Computed values

Formula, Case, Method, Remark, Result
bare CoSi2(111) slab whose topmost trilayer is Si–Co–Si, "surface Si atom (bonded to 3 Co and Si, and to N of the adsorbate; level with the adsorbate-free surface's top heavy atom; one of 2 alike) beside intact adsorbed SiMe2(NMe2)2, areal coverage of 0.91 per square nanometer", PBEsol ΔSCF on r2SCAN+rVV10 geometries, "its lab check passed, but had no case like this", Si 2p3/2 core-electron binding energy (CEBE) from EF on a scale anchored to one measured line 99.54 eV; Si 2p3/2 BE shift from the substrate signal -0.03 eV
the gas-phase dissociation Ru(C2H4)(CO)⁺ → Ru(C2H4)⁺ + CO, -, ωB97M-V//ωB97X-D3(BJ), "not checked against measurements; unsure, as CCSD(T) disagrees", dissociation energy (T = 0 K) 1.58 eV
an isolated pair of neutral Sc and Bi atoms, "lowest electronic state found, positive if the Bi end is positive", scalar-relativistic r2SCAN, -, μ(R = 0.7 Å) -2.19 D; μ(R = 0.8 Å) -2.09 D; μ(R = 0.9 Å) -3.38 D; μ(R = 1 Å) -4.30 D; μ(R = 1.1 Å) -5.08 D; μ(R = 1.2 Å) -5.30 D
adsorbed CH4 on the Ni-terminated (100) surface of δ-Ni2Si (axis convention b < a < c), -, optB88-vdW//rev-vdW-DF2, the same calculation in rev-vdW-DF2 missed its lab check, E_ads (negative if bound) -0.26 eV